Calculated properties

Calculations on sample 2 of the junction between Si0.5Ge0.5 and amorphous Ti0.33(Si,Ge)0.67 with S in place of Ge (atomic layer 1, site 3, first coordination shell: 1 Ti, 2 Ge, 1 Si) with PET-MAD (a learned potential, unrelaxed) yield a segregation energy from the bulk of -1.08 eV.
Calculations on Se for Si in plane 1 (site 1, with 2 Ti and 3 Si as neighbours) at a contact of amorphous Ti0.50Si0.50 on Si, sample 13 with PET-MAD (a learned potential, unrelaxed) yield a segregation energy from the bulk of -1.64 eV.
Calculations on B_Si at the a-Ti0.50Si0.50/Si contact (plane 4, site 2, 4 Si neighbours, sample 20) with HSE06 + SOC yield a segregation energy from the bulk of -0.369 eV and a shift of the electron barrier of 1.01 eV.
With r²SCAN (VASP, relaxed), we obtain for Se substituting for Si in atomic layer 1 (site 1, coordinated by 3 Ti, 2 Ge and 1 Si) in sample 2 of an amorphous Ti0.50(Si,Ge)0.50 contact on Si0.5Ge0.5 a segregation energy from the bulk of -2.22 eV, a shift of the electron barrier of 0.183 eV and a volume added by the dopant of 3.25 Å³.
Calculations on an amorphous Ti0.50(Si,Ge)0.50 contact to Si0.5Ge0.5 (sample 3) with one Ge atom in the film (site 3, coordinated to 5 Ti and 2 Ge) replaced by B with r²SCAN (VASP, relaxed) yield a segregation energy from the bulk of 0.127 eV, a shift of the electron barrier of -0.0264 eV and a volume added by the dopant of -0.650 Å³.
With r²SCAN (VASP, relaxed), we obtain for Sn_Si in the film at the a-Ti0.62Si0.38/Si interface (sample 2, site 8, neighbors: 8 Ti, 1 Si) a segregation energy from the bulk of 0.785 eV, a shift of the electron barrier of 0.0411 eV and a volume added by the dopant of 4.58 Å³.
With r²SCAN (VASP, relaxed), we obtain for Sb_Si at the a-Ti0.50Si0.50/Si contact (plane 4, site 1, 4 Si neighbours, sample 11) a segregation energy from the bulk of 0.0885 eV, a shift of the electron barrier of -0.427 eV and a volume added by the dopant of 8.86 Å³.
With PET-MAD (a learned potential, unrelaxed), we obtain for a substitutional indium impurity at the a-Ti0.62(Si,Ge)0.38-on-Si0.5Ge0.5 contact (sample 1, atomic plane 3, Si site 1, first shell of 2 Ge and 2 Si) a segregation energy from the bulk of -0.00662 eV.
With HSE06 + SOC, we obtain for S_Si in the film at the a-Ti0.33Si0.67/Si interface (sample 1, site 12, neighbors: 4 Ti, 4 Si) a segregation energy from the bulk of -1.97 eV and a shift of the electron barrier of -0.0175 eV.
Calculations on As_Si at the a-Ti0.33Si0.67/Si contact (plane 3, site 1, 4 Si neighbours, sample 1) with HSE06 + SOC yield a segregation energy from the bulk of -0.81 eV and a shift of the electron barrier of -0.512 eV.
With r²SCAN (VASP, relaxed, force limit: 0.01), we obtain for Ga for Si in plane 2 (site 1, with 1 Ge and 3 Si as neighbours) at a contact of amorphous Ti0.62(Si,Ge)0.38 on Si0.5Ge0.5, sample 3 a segregation energy from the bulk of -0.302 eV, a shift of the electron barrier of 0.107 eV and a volume added by the dopant of 0.534 Å³.
Calculations on Ga_Si at the a-Ti0.33Si0.67/Si contact (plane 3, site 1, 4 Si neighbours, sample 2) with r²SCAN (VASP, relaxed) yield a segregation energy from the bulk of -0.366 eV, a shift of the electron barrier of 0.439 eV and a volume added by the dopant of -1.76 Å³.
Calculations on In_Si in the film at the a-Ti0.50Si0.50/Si interface (sample 19, site 1, neighbors: 3 Ti, 2 Si) with r²SCAN (VASP, relaxed) yield a segregation energy from the bulk of -1.97 eV, a shift of the electron barrier of 0.190 eV and a volume added by the dopant of 11.4 Å³.
With r²SCAN (VASP, relaxed, k points: 4), we obtain for As for Si in plane 1 (site 3, with 2 Ti, 2 Ge and 2 Si as neighbours) at a contact of amorphous Ti0.33(Si,Ge)0.67 on Si0.5Ge0.5, sample 4 a segregation energy from the bulk of -0.554 eV, a shift of the electron barrier of -0.0653 eV and a volume added by the dopant of 1.82 Å³.
Calculations on S_Ge at the a-Ti0.50Ge0.50/Ge contact (plane 5, site 1, 4 Ge neighbours, sample 1) with r²SCAN (VASP, relaxed) yield a segregation energy from the bulk of -0.0893 eV, a shift of the electron barrier of -0.766 eV and a volume added by the dopant of 5.05 Å³.
Calculations on P substituting for Ge in the amorphous layer at the Ti0.50(Si,Ge)0.50/Si0.5Ge0.5 interface (site 6, coordinated by 7 Ti, 1 Ge and 1 Si, sample 4) with r²SCAN (VASP, relaxed) yield a segregation energy from the bulk of -1.31 eV, a shift of the electron barrier of 0.069 eV and a volume added by the dopant of 0.234 Å³.